DFT results

1. tetragonal ordered PbZr$_{0.5}$Ti$_{0.5}$O$_{3}$ (P4/mmm): r2SCAN (remark: doubtful) electron effective mass m* 0.80 m_0
2. orthorhombic TaAlO$_{4}$ (Pbcn), uniaxial strain ε = -2% along [010]: PBEsol directional harmonic mean hole mass ⟨1/m$_{h}$*⟩⁻¹ 1.477 m_0, E(ε) − E(0) 4.276 meV atom⁻¹, applied uniaxial stress (σ > 0 for tension) -6.639 GPa